Calculated properties

Ag1 Ba8 Ir1 Pt2 (space group P2/m) by DFT-r2SCAN -> density of electronic states at ε_F 0.34 per eV per atom
La4PCl5 (space group C2/m) by r2SCAN+rVV10 -> reflectivity (450 nm) 17 %, reflectivity (550 nm) 19 %, reflectivity (633 nm) 35 %, reflectivity (650 nm) 38 %
Fe15 Mn2 Sm2 (space group R-3m) by DFT-r2SCAN -> occupation n_5d per Sm atom 2.6, band center ε_5d − E_F of occupied Sm states -2.17 eV, occupation n_3d per Mn atom 5.7, band center ε_3d − E_F of occupied Mn states -2.20 eV, occupation n_3d per Fe atom 6.7, band center ε_3d − E_F of occupied Fe states -2.36 eV
Cu4 Si4 Sr3 (space group Immm) by DFT-r2SCAN -> average volume per atom 19.9 Å^3/atom
Ir4 Mg1 Sn3 Sr2 (space group P-4m2) by DFT-r2SCAN -> strontium 4d density of states at the Fermi energy per eV per strontium atom 0.30, iridium 5d density of states at the Fermi energy per eV per iridium atom 0.38, tin 5s density of states at the Fermi energy per eV per tin atom 0.058, tin 5p density of states at the Fermi energy per eV per tin atom 0.30
C14H8O4 (space group P21/c) by r2SCAN+rVV10 -> m_e* 2.10 mₑ
Cr8 Cu3 Ga1 Se16 (space group R3m) by DFT-r2SCAN -> average volume per atom 20.3 Å^3/atom
BaPb3Br4F4 (space group P4mm) by DFT-HSE06 -> theoretical minimum direct band gap 3.91 eV, theoretical band gap in the presence of spin-orbit coupling 3.53 eV, theoretical smallest same-k valence-to-conduction gap with SOC 3.53 eV